CsCo3O6 (P63/mcm), (0001) surface by r²SCAN (remark: may be polar) → surface energy 0.7 J/m²
Th5InTe4 (001) surface (P2/m) by r2SCAN+rVV10 → surface energy 1.0 J/m²